Simulation summary

| Crystal | Symmetry | Method | Result |
|---|---|---|---|
| cubic YOF | F-43m | r2SCAN | mean Bader basin volume (Y) 12.0 Å³; mean Bader basin volume (O) 15.3 Å³; mean Bader basin volume (F) 11.7 Å³ |
| Sr$_{2}$Zr$_{2}$Sb$_{2}$OF$_{2}$ | I4/mmm | r2SCAN | mean Bader basin volume (Sr) 18.5 Å³; mean Bader basin volume (Zr) 14.9 Å³; mean Bader basin volume (Sb) 42.1 Å³; mean Bader basin volume (O) 13.4 Å³; mean Bader basin volume (F) 14.8 Å³ |
| EuSnBr$_{4}$ | R-3m | r2SCAN+rVV10 | mean Bader basin volume (Eu) 21.0 Å³; mean Bader basin volume (Sn) 24.1 Å³; mean Bader basin volume (Br) 40.1 Å³ |
| Hf$_{4}$Ru$_{5}$Sn | P4/mmm | r2SCAN | mean Bader basin volume (Hf) 12.7 Å³; mean Bader basin volume (Ru) 20.1 Å³; mean Bader basin volume (Sn) 16.0 Å³ |